DFT results

* La2Zn3InGa4 (P-4m2): r2SCAN mean Bader charge (La) 1.45 e, mean Bader charge (Zn) -0.28 e, mean Bader charge (In) -0.13 e, mean Bader charge (Ga) -0.48 e
* Ti4NbIn3 (No. 139): r2SCAN interband ε2 (3 eV) 15, interband ε2 (5 eV) 11